{"formula": "AlBN2", "sg": "P-6m2, No. 187", "xc": "rev-vdW-DF2", "formation energy [eV atom⁻¹]": -0.52}
{"formula": "Nb3Mo3PtAl", "sg": "Pmm2, No. 25", "case": "uniaxial strain ε = -2% along [100]", "xc": "PET-MAD-S 1.6 (machine-learned potential)", "atomic volume [Å³/atom]": 16.1}
{"formula": "tetragonal BaO2", "sg": "I4/mmm", "xc": "optB88-vdW", "electron effective mass [m_0]": 0.56}
{"formula": "Ag3Cu2NiSn2", "sg": "R3m", "xc": "PBEsol", "unit-cell edge length a [Å]": 4.473, "lattice constant c [Å]": 22.09, "ρ_calc [g/cm³]": 9.721, "average nearest-neighbor distance [Å]": 2.672}
{"formula": "Ga3Al3NP5", "sg": "Pmm2, No. 25", "xc": "GFN1-xTB (tight binding)", "atomic volume [Å³/atom]": 20.3}
{"formula": "Bi2SbS3", "sg": "P-3m1, No. 164", "xc": "PET-OMat-S (machine-learned potential)", "atomic volume [Å³/atom]": 24.7}
{"formula": "Cd3ZnTe4", "sg": "Cm", "case": "-1.5% biaxial strain in the (001) plane", "xc": "PBEsol", "atomic volume [Å³/atom]": 32.1}
{"formula": "SnGeSi2O8", "sg": "Cmm2", "case": "-3% uniaxial strain along [100]", "xc": "SevenNet-l3i5+D3(BJ) (machine-learned potential)", "strain-induced change in total energy [meV atom⁻¹]": 11.63, "uniaxial normal stress (compression negative) [GPa]": -13.54}